Q: What does r2SCAN+rVV10 give for IrRh₂Ba₈ [C2/m, monoclinic]?
A: The density of states at the Fermi level with spin-orbit coupling is 0.67 per eV per atom.

Task: estimate the r2SCAN result for ZnPt₂Pa [R3̄m, rhombohedral].
Answer: density of states at the Fermi level with spin-orbit coupling 0.91 per eV per atom

Task: estimate the r2SCAN result for Pt₂NiV [I4/mmm, tetragonal].
Answer: density of states at the Fermi level with spin-orbit coupling 0.80 per eV per atom and SOC-corrected cohesive energy 5.36 eV/atom

Task: estimate the r2SCAN result for Al₂Au₇Ag₂ [Imm2, orthorhombic].
Answer: density of states at the Fermi level with spin-orbit coupling 0.27 per eV per atom

Task: estimate the r2SCAN result for AgPt₂Sr₂ [C2/c, monoclinic].
Answer: density of states at the Fermi level with spin-orbit coupling 0.34 per eV per atom

Q: What does r2SCAN give for Sn₆V₆Sc [P6/mmm, hexagonal]?
A: The density of states at the Fermi level with spin-orbit coupling is 0.30 per eV per atom.

Task: estimate the r2SCAN+rVV10 result for AuK₇H₅ [Cmcm, orthorhombic].
Answer: density of states at the Fermi level with spin-orbit coupling 0.30 per eV per atom

Q: What does r2SCAN give for Pt₃Rh₃Nb₂ [Pmmm, orthorhombic]?
A: The density of states at the Fermi level with spin-orbit coupling is 0.52 per eV per atom and the SOC-corrected cohesive energy is 6.15 eV/atom.